Relaxed structures from a DFT study of HfCp2Cl2 adsorbed on amorphous SiO2 with 4.1 F per nm²

They can include metastable forms and reference structures, such as a clean host or a free molecule. Learned potentials proposed many of the starting structures, and made any amorphous part.

A slab (C10Cl2F6H16HfO54Si29), relaxed in r2SCAN+rVV10 with the first 34 atoms held:
118
Lattice="12.0481 0 0 -0.1842 12.0409 0 0 0 31" pbc="T T F"
H 6.495 8.504 5
H 1.397 2.37 5.221
H 5.891 4.253 5.189
H 11.44 11.547 5.236
O 0.269 11.591 5.618
O 0.771 2.226 5.933
O 8.161 3.645 6.092
H 10.633 4.226 6.212
Si 6.606 3.958 6.436
Si 6.571 8.685 6.449
Si 0.771 0.764 6.654
O 7.192 10.182 6.744
H 2.94 4.14 6.884
Si 9.444 3.98 7.027
O 5.941 2.668 7.147
O 7.549 7.546 7.092
O 5.076 8.57 7.086
O 2.237 0.405 7.21
O 6.488 5.182 7.481
O 9.145 0.083 7.704
O 11.695 0.874 7.784
O 9.067 5.368 7.81
O 3.884 10.753 7.875
O 9.703 2.679 7.951
Si 7.654 6.183 7.968
Si 7.948 10.878 8
Si 3.326 0.06 8.346
Si 10.2 1.178 8.301
Si 4.285 9.267 8.312
O 8.806 9.659 8.647
O 2.967 8.441 8.835
O 6.863 11.426 9.101
O 5.329 9.28 9.562
O 2.308 11.819 9.685
Si 3.01 4.295 8.328
O 3.001 5.889 8.474
O 4.471 1.163 8.658
Si 5.358 2.516 8.662
O 4.38 3.747 8.988
O 1.798 3.581 9.134
O 7.301 6.459 9.515
Si 2.842 7.026 9.578
O 6.534 2.622 9.788
O 10.342 1.095 9.903
Si 9.182 9.474 10.222
O 1.392 6.815 10.277
O 11.729 3.279 10.544
O 10.665 10.006 10.498
O 4.121 7.036 10.588
Si 1.299 3.311 10.654
O 8.999 7.959 10.739
Si 7.101 11.49 10.71
O 9.043 3.178 10.766
Si 10.456 2.365 10.91
Si 4.965 8.399 10.923
Si 7.607 2.44 10.984
Si 7.654 7.08 10.955
Si 2 0.288 11.135
O 7.954 0.866 11.058
O 8.152 10.35 11.099
O 1.956 1.921 11.201
O 0.313 11.813 11.339
O 6.4 7.953 11.522
O 1.692 4.589 11.604
Si 1.158 6.125 11.73
O 5.848 11.348 11.731
Si 11.424 10.594 11.795
O 3.991 9.26 11.878
O 7.966 5.911 12.018
O 11.685 6.111 12.324
O 0.252 9.349 12.331
O 2.732 11.605 12.26
O 10.735 1.827 12.4
O 7.098 2.799 12.485
O 1.912 7.168 12.733
O 10.378 11.241 12.874
Si 3.346 10.276 12.968
Si 10.277 0.695 13.446
Si 1.134 8.465 13.371
Si 5.898 11.361 13.375
Si 8.517 5.665 13.501
F 9.186 4.236 13.566
O 8.758 1.038 13.842
Si 7.389 1.9 13.819
F 7.112 10.479 13.845
O 6.214 0.809 13.946
H 2.975 4.606 13.882
Si 11.265 6.5 13.862
O 9.669 6.721 13.906
O 2.266 9.487 13.893
O 4.536 10.744 13.944
H 0.805 3.021 14.085
C 2.937 3.634 14.343
O 0.028 7.809 14.372
C 1.792 2.812 14.47
F 7.344 5.731 14.527
F 11.154 0.855 14.745
F 11.617 5.275 14.786
C 4.007 3.009 15.009
F 7.339 2.847 15.062
C 2.178 1.646 15.185
H 4.989 3.428 15.161
H 1.534 0.817 15.43
C 3.539 1.774 15.526
H 4.12 1.071 16.104
H 11.345 2.97 16.206
Cl 2.467 5.946 16.361
Hf 2.325 3.574 16.784
C 11.952 3.116 17.085
H 11.829 5.306 17.427
H 0.593 1.047 17.57
C 0.14 4.341 17.742
C 0.595 2.1 17.8
Cl 4.241 3.387 18.207
C 0.991 4.096 18.843
C 1.255 2.708 18.888
H 1.397 4.84 19.511
H 1.893 2.211 19.6

A slab (C10Cl2F6H16HfO54Si29), relaxed in r2SCAN+rVV10 with the first 34 atoms held:
118
Lattice="12.0481 0 0 -0.1842 12.0409 0 0 0 31" pbc="T T F"
H 6.495 8.504 5
H 1.397 2.37 5.221
H 5.891 4.253 5.189
H 11.44 11.547 5.236
O 0.269 11.591 5.618
O 0.771 2.226 5.933
O 8.161 3.645 6.092
H 10.633 4.226 6.212
Si 6.606 3.958 6.436
Si 6.571 8.685 6.449
Si 0.771 0.764 6.654
O 7.192 10.182 6.744
H 2.94 4.14 6.884
Si 9.444 3.98 7.027
O 5.941 2.668 7.147
O 7.549 7.546 7.092
O 5.076 8.57 7.086
O 2.237 0.405 7.21
O 6.488 5.182 7.481
O 9.145 0.083 7.704
O 11.695 0.874 7.784
O 9.067 5.368 7.81
O 3.884 10.753 7.875
O 9.703 2.679 7.951
Si 7.654 6.183 7.968
Si 7.948 10.878 8
Si 3.326 0.06 8.346
Si 10.2 1.178 8.301
Si 4.285 9.267 8.312
O 8.806 9.659 8.647
O 2.967 8.441 8.835
O 6.863 11.426 9.101
O 5.329 9.28 9.562
O 2.308 11.819 9.685
Si 3.012 4.295 8.328
O 3.003 5.889 8.476
O 4.471 1.163 8.659
Si 5.36 2.515 8.663
O 4.382 3.748 8.988
O 1.801 3.579 9.132
O 7.298 6.46 9.514
Si 2.84 7.027 9.578
O 6.531 2.62 9.794
O 10.34 1.093 9.902
Si 9.18 9.474 10.223
O 1.386 6.817 10.271
O 11.727 3.28 10.53
O 10.661 10.008 10.502
O 4.116 7.039 10.593
Si 1.296 3.312 10.65
O 8.997 7.958 10.739
Si 7.1 11.491 10.71
O 9.042 3.179 10.763
Si 10.456 2.366 10.905
Si 4.963 8.401 10.924
Si 7.609 2.438 10.988
Si 7.651 7.08 10.954
Si 1.998 0.291 11.133
O 7.956 0.865 11.059
O 8.148 10.348 11.1
O 1.953 1.925 11.205
O 0.309 11.819 11.328
O 6.397 7.952 11.523
O 1.681 4.592 11.6
Si 1.147 6.129 11.724
O 5.847 11.354 11.733
Si 11.428 10.598 11.793
O 3.992 9.267 11.879
O 7.96 5.907 12.014
O 11.674 6.117 12.316
O 0.266 9.356 12.319
O 2.724 11.609 12.263
O 10.742 1.833 12.394
O 7.111 2.794 12.494
O 1.903 7.168 12.728
O 10.395 11.246 12.883
Si 3.344 10.28 12.969
Si 10.3 0.704 13.449
Si 1.134 8.468 13.368
Si 5.899 11.361 13.377
Si 8.514 5.657 13.495
F 9.197 4.234 13.554
O 8.779 1.032 13.848
Si 7.409 1.893 13.825
H 3.102 4.814 13.779
F 7.105 10.466 13.842
Si 11.255 6.51 13.853
O 9.657 6.721 13.904
O 2.267 9.487 13.894
O 4.53 10.757 13.944
O 6.233 0.805 13.955
H 0.963 3.22 14.183
C 3.095 3.876 14.307
O 0.01 7.825 14.357
C 1.968 3.051 14.539
F 7.34 5.707 14.521
F 11.194 0.882 14.735
F 11.619 5.291 14.783
C 4.2 3.312 14.969
H 5.181 3.753 15.049
F 7.371 2.835 15.074
C 2.399 1.944 15.316
H 1.774 1.128 15.646
C 3.77 2.112 15.594
H 4.385 1.458 16.194
Cl 2.553 6.315 16.167
H 11.692 2.953 16.47
Hf 2.593 3.978 16.772
C 0.262 3.299 17.283
H 11.936 5.488 17.308
C 0.375 4.629 17.738
H 1.234 1.423 18.018
C 1.108 2.492 18.095
Cl 4.607 4.018 18.066
C 1.293 4.653 18.814
C 1.726 3.33 19.047
H 1.63 5.533 19.34
H 2.449 3.023 19.785
